Calculated properties

Compound & System & Method & Remark & Effective correlation energy U [eV] \\
\hline
interstitial O2 in low-density a-InGaZnO4 (5.24 g/cm³) & at a void-edge site hosting molecular O2 (S = 1) at q = 0, neither O coordinated to a metal & r2SCAN & a learned potential made the glass; not checked against measurements, and a related check on crystals missed; one site in one model; includes a lasting rearrangement of the glass & -0.42 \\